Compound	Space group	Functional	P–S nearest-neighbor distance [angstrom]	P–Se nearest-neighbor distance [angstrom]	Sc–S nearest-neighbor distance [angstrom]
triclinic ScPSe2S2	P-1, no. 2	r2SCAN+rVV10	2.06	2.17	2.64